Al$_{3}$In$_{3}$P$_{2}$As$_{3}$Sb (space group Pmm2, No. 25) was studied in HSE06 (remark: doubtful: it includes the strain energy of another functional's geometry), where its energy of mixing ΔE$_{mix}$ (reference states: In$_{6}$P$_{2}$As$_{3}$Sb and Al$_{6}$P$_{2}$As$_{3}$Sb, both in space group Pmm2) equals 14.04 meV/atom.